r2SCAN meta-GGA run on Bi2O2(SO3) in P1 finished: formation energy = -1.3 eV atom⁻¹
r2SCAN meta-GGA run on orthorhombic LuB2C in Pbam, No. 55 finished: formation energy = -0.6 eV atom⁻¹
r2SCAN meta-GGA run on YBi(BO3)2 in R-3 finished: formation energy = -2.7 eV atom⁻¹
r2SCAN+rVV10 run on tetragonal CsAuBr3 perovskite in I4/mmm finished: formation energy = -1.0 eV atom⁻¹
r2SCAN meta-GGA run on tetragonal YOs2Si2 in I4/mmm, No. 139 finished: formation energy = -0.8 eV atom⁻¹
r2SCAN meta-GGA run on tetragonal Zr2CN in P4/mmm, No. 123 finished: formation energy = -1.5 eV atom⁻¹
r2SCAN meta-GGA run on trigonal Ba3CaSn2O6 in P-3m1, No. 164 finished: formation energy = -2.5 eV atom⁻¹
r2SCAN meta-GGA run on orthorhombic Ac3Au2 in Pnma, No. 62 finished: formation energy = -0.7 eV atom⁻¹
r2SCAN meta-GGA run on SrCoN3 in C2/m finished: formation energy = -0.4 eV atom⁻¹
r2SCAN meta-GGA run on trigonal Ac2O3 in P-3m1, No. 164 finished: formation energy = -3.6 eV atom⁻¹
r2SCAN meta-GGA run on MgBeSe2 in I-42d finished: formation energy = -1.2 eV atom⁻¹
r2SCAN meta-GGA run on monoclinic Ba3SrIr2O9 in C2/c, No. 15 finished: formation energy = -2.1 eV atom⁻¹